DFT results

crystal  space group  case  theory  remark  result
Al6C3N2  R-3m  Cu substituting for Al (next to 3 C), 16.7% Cu  vdW-DF3-opt1  -  calculated E_gap (HOMO-LUMO) 0.000 eV
In3GaAs4  Amm2  Ge substituting for In (site 2 of 4), 1 in 12  DFT-LDA  -  calculated E_gap (HOMO-LUMO) 0.000 eV
F6Fr2NaRh  Fm-3m, cubic  point defect S_F, 1-in-18 replacement  r2SCAN+D3(BJ)  -  calculated E_gap (HOMO-LUMO) 0.000 eV
Cu6TaTe8V  P-4m2, tetragonal  neutral point defect Ta_Te (next to 3 Cu and 1 Ta), 32 atoms/cell  vdW-DF-C09  -  calculated E_gap (HOMO-LUMO) 0.178 eV
Al3AsGaP3  Pm, monoclinic  neutral point defect V_As, 32 atoms/cell  HSEsol  -  calculated E_gap (HOMO-LUMO) 0.000 eV
Hf3S8Zr  C2/m, monoclinic  point defect As_S (site 4 of 4), x_As = 6.25%  r2SCAN+rVV10  -  calculated E_gap (HOMO-LUMO) 0.000 eV
GeHfO3  R3m, rhombohedral  vanadium replacing Hf, 1-in-9 replacement  HSE06 hybrid DFT  -  calculated E_gap (HOMO-LUMO) 2.758 eV; total spin magnetic moment of the cell 1 μ_B; max. atomic spin moment ms 0.834 μ_B
Cd2S2Te3Zn3  Cm, monoclinic  point defect Ga_Cd (next to 4 Te), 1-in-6 replacement  DFT (PBEsol)  -  calculated E_gap (HOMO-LUMO) 0.000 eV
Al7As6Sb  R3m, rhombohedral  neutral point defect As_i, 42 atoms/cell  AM05  doubtful: the moment doesn't fit the electron count, so bands are partly filled on this k-mesh  calculated E_gap (HOMO-LUMO) 0.000 eV
LiFePO4 (lithium iron phosphate)  Cmcm, orthorhombic  -  vdW-DF-C09  -  calculated E_gap (HOMO-LUMO) 0.000 eV
F8Ge2V  C2/m, monoclinic  neutral point defect v_F (next to 1 Ge), 33 atoms/cell  HSE06+D3(BJ)  -  calculated E_gap (HOMO-LUMO) 0.268 eV; total spin magnetic moment of the cell 4 μ_B; max. atomic spin moment ms 1.535 μ_B
Cd7S4Se3  R3  -  DFT (PBEsol)  -  calculated E_gap (HOMO-LUMO) 0.000 eV